orthorhombic Ga6InAs5Sb2 (Imm2); PET-OMat-S (machine-learned potential); formation energy per atom: -0.24 eV atom⁻¹
tetragonal ZrCdAg2O4 (I-4); MACE-MPA-0 (machine-learned potential); formation energy per atom: -1.50 eV atom⁻¹